{"compound": "tetragonal NbGa2(001) surface", "space_group": "I4_1/amd", "system": "slab: large", "method": "RPBE", "adsorption energy of H by RPBE [eV]": -0.24}
{"compound": "trigonal IrPd12Pt3Sb16(10-10) surface", "space_group": "P-3m1", "method": "RPBE", "adsorption energy of H by RPBE [eV]": -0.16, "adsorption energy of S by RPBE [eV]": -0.15, "adsorption energy of H less that of S by RPBE [eV]": -0.02}
{"compound": "orthorhombic Cu2GeSe3(010) surface", "space_group": "Imm2", "method": "RPBE", "adsorption energy of H by RPBE [eV]": 0.44}
{"compound": "monoclinic Zr3Ni5Pd4(001) surface", "space_group": "C2/m", "method": "RPBE", "adsorption energy of H by RPBE [eV]": -0.65, "adsorption energy of CO by RPBE [eV]": -1.47, "adsorption energy of H less that of CO by RPBE [eV]": 0.83}
{"compound": "Co4Ge3Sb6Se3", "space_group": "R-3", "system": "(02-21) surface", "method": "RPBE", "adsorption energy of H by RPBE [eV]": 0.04}
{"compound": "hexagonal La2O3(01-11) surface", "space_group": "P-3m1", "method": "RPBE", "adsorption energy of H by RPBE [eV]": 1.14}
{"compound": "cubic Na2Pd3P", "space_group": "P4_332", "method": "RPBE", "adsorption energy of H by RPBE [eV]": -0.91}
{"compound": "D019 Ni3Sn(10-10) surface", "system": "slab: large", "method": "RPBE", "adsorption energy of H by RPBE [eV]": -0.42, "adsorption energy of S by RPBE [eV]": -1.30, "adsorption energy of H less that of S by RPBE [eV]": 0.88}
{"compound": "orthorhombic Cu5ZnGa2(001) surface", "space_group": "Pmm2", "system": "slab: large", "method": "RPBE", "remark": "relaxed again to a volume 8% larger than its try's", "adsorption energy of H by RPBE [eV]": -0.12, "adsorption energy of CH3 by RPBE [eV]": 1.00, "adsorption energy of H less that of CH3 by RPBE [eV]": -1.12}
{"compound": "orthorhombic NiCu2Au5(201) surface", "space_group": "Pbam", "method": "RPBE", "adsorption energy of H by RPBE [eV]": -0.14, "adsorption energy of S by RPBE [eV]": -0.96, "adsorption energy of H less that of S by RPBE [eV]": 0.82}
{"compound": "cubic La3AlBr3(100) surface", "space_group": "Pm-3m", "method": "RPBE", "adsorption energy of H by RPBE [eV]": -0.28}
{"compound": "tetragonal Fe2Co(103) surface", "space_group": "I4/mmm", "system": "slab: large", "method": "RPBE", "adsorption energy of H by RPBE [eV]": -0.47, "adsorption energy of N by RPBE [eV]": -0.54, "adsorption energy of H less that of N by RPBE [eV]": 0.07}
{"compound": "tetragonal Mn5NiPd20I2(001) surface", "space_group": "P4mm", "system": "slab: large", "method": "RPBE", "adsorption energy of H by RPBE [eV]": 0.01}
{"compound": "Mg3Pd20Si6", "space_group": "I4/mmm", "system": "(001) surface", "method": "RPBE", "adsorption energy of H by RPBE [eV]": -0.23}
{"compound": "cubic La4GaTe3(100) surface", "space_group": "Pm-3m", "method": "RPBE", "adsorption energy of H by RPBE [eV]": -0.25, "adsorption energy of NH2 by RPBE [eV]": -0.34, "adsorption energy of H less that of NH2 by RPBE [eV]": 0.09}
{"compound": "hexagonal Cu3Sn(10-10) surface", "space_group": "P6_3/mmc", "system": "slab: large", "method": "RPBE", "adsorption energy of H by RPBE [eV]": -0.12, "adsorption energy of CH3 by RPBE [eV]": 0.85, "adsorption energy of H less that of CH3 by RPBE [eV]": -0.96}